DFT results

DFT (r2SCAN) run on a-InGaZnO₄ model prepared by cooling at 270 K/ps, In atom (with a share of the trapped electrons; neighbours O at 2.08, 2.13, 2.21 and 2.30 Å; nearest metal Zn at 2.96 Å; 1.92 Å from the defect) at an O vacancy (charge 0; the missing O was bonded to 2 In and 2 Zn; nearest metals Zn at 1.7 Å, In at 1.9 Å, In at 2.1 Å, Zn at 2.6 Å and Zn at 3.2 Å) (remark: such values missed their lab check, which had only other elements; a learned potential made the glass) finished: ¹¹⁵In nuclear quadrupole coupling constant (C_Q) = 243 MHz, asymmetry parameter of the nuclear quadrupole interaction = 0.42